DFT results

According to HSEsol, MgLiRbSe₂ (I4̄m2, tetragonal) has a formation energy per atom of -1.43 eV per atom. At the HSEsol level, TaGaO₄ (P2₁, monoclinic) shows a formation energy per atom of -2.56 eV per atom. At the r2SCAN+U level, VCaSrO₄ (P4/nmm, tetragonal) shows a formation energy per atom of -3.02 eV per atom. At the HSEsol level, Lu₂O₂IF (Cmcm, orthorhombic) shows a formation energy per atom of -3.26 eV per atom. According to r2SCAN, Cr₂WSi₆ (I4/mmm, tetragonal) has a formation energy per atom of -0.26 eV per atom. At the r2SCAN+rVV10 level, ThRaF₆ (R3̄m, rhombohedral) shows a formation energy per atom of -4.25 eV per atom. At the vdW-DF-cx level, NaTaNbSe4 (P3m1) shows a formation energy per atom of -0.92 eV per atom. When Fe(OH)3 (phase not stated) is measured, the formation enthalpy is -823 kJ/mol (298 K, precipitate). At the r2SCAN+rVV10 level, Fe(OH)3 (R-3) shows a formation energy per atom of -1.30 eV per atom. According to PBE, PtCs₄I₂ (Pbam, orthorhombic) has a formation energy per atom of -0.91 eV per atom. According to r2SCAN, LiZr₂P₃O₁₂ (R3̄c, rhombohedral) has a formation energy per atom of -2.93 eV per atom. According to r2SCAN+rVV10, NaRbTe₃ (Cmc2₁, orthorhombic) has a formation energy per atom of -0.73 eV per atom. According to r2SCAN+U, Mn2VO5 (P-1) has a formation energy per atom of -2.21 eV per atom. According to r2SCAN+rVV10, SrAgSF (P4/nmm) has a formation energy per atom of -2.30 eV per atom. At the PBE level, Mg4Mo3O13 (P-43m) (no spin) shows a formation energy per atom of -2.27 eV per atom. According to r2SCAN+rVV10, WMoOBr3Cl4 (P1) has a formation energy per atom of -1.12 eV per atom. At the r2SCAN level, Ca₄SbAsO (I4mm, tetragonal) shows a formation energy per atom of -1.91 eV per atom.